Calculated properties

GdBi₂O₄F (No. 123) by r2SCAN => electron density-of-states effective mass 0.29 mₑ, conduction band effective density of states N_c at 300 K 4e+18 per cm³, energy difference from the first conduction band to the next with the same spin 3.02 eV, effective hole mass 1.1 mₑ, density-of-states mass m_d* for holes 2.4 mₑ, effective valence band density of states (300 K) 9.2e+19 per cm³
Ag₄TiS₅ (No. 79) by r2SCAN => electron density-of-states effective mass 0.94 mₑ, conduction band effective density of states N_c at 300 K 2.3e+19 per cm³, gap to the next-higher conduction band 1.28 eV, effective hole mass 0.58 mₑ, density-of-states mass m_d* for holes 2.9 mₑ, effective valence band density of states (300 K) 1.2e+20 per cm³
C₆H₁₂O₆ (No. 2) by r²SCAN+rVV10 => electron density-of-states effective mass 2.3 mₑ, conduction band effective density of states N_c at 300 K 9e+19 per cm³, gap to the next-higher conduction band 0.25 eV, effective hole mass 11 mₑ, density-of-states mass m_d* for holes 9.9 mₑ, effective valence band density of states (300 K) 7.9e+20 per cm³
PbSbO₂I (No. 63) by r2SCAN => electron density-of-states effective mass 0.37 mₑ, conduction band effective density of states N_c at 300 K 5.6e+18 per cm³, gap to the next-higher conduction band 0.11 eV, effective hole mass 1.0 mₑ, density-of-states mass m_d* for holes 3.2 mₑ, effective valence band density of states (300 K) 1.4e+20 per cm³
Rb₃PaV₂Te₆ (No. 12) by r²SCAN+rVV10 => electron density-of-states effective mass 14 mₑ, conduction band effective density of states N_c at 300 K 1.3e+21 per cm³, energy difference from the first conduction band to the next with the same spin 0.22 eV, energy offset to the CBM of the other spin channel 0.34 eV, effective hole mass 15 mₑ, density-of-states mass m_d* for holes 11 mₑ
Cs₂NaInI₄ (No. 10) by r²SCAN+rVV10 => electron density-of-states effective mass 0.66 mₑ, conduction band effective density of states N_c at 300 K 1.4e+19 per cm³, gap to the next-higher conduction band 0.70 eV, effective hole mass 1.6 mₑ, density-of-states mass m_d* for holes 2.3 mₑ, effective valence band density of states (300 K) 8.5e+19 per cm³
Ta₃W(PO₄)₆ (No. 146) by r²SCAN+U => electron density-of-states effective mass 6.4 mₑ, conduction band effective density of states N_c at 300 K 4e+20 per cm³, energy difference from the first conduction band to the next with the same spin 0.00 eV, energy offset to the CBM of the other spin channel 0.02 eV, density-of-states mass m_d* for holes 17 mₑ, effective valence band density of states (300 K) 1.8e+21 per cm³
DyAlO₃ perovskite by r2SCAN => electron density-of-states effective mass 3.0 mₑ, conduction band effective density of states N_c at 300 K 1.3e+20 per cm³, gap to the next-higher conduction band 0.16 eV, effective hole mass 2.3 mₑ, density-of-states mass m_d* for holes 3.4 mₑ, effective valence band density of states (300 K) 1.5e+20 per cm³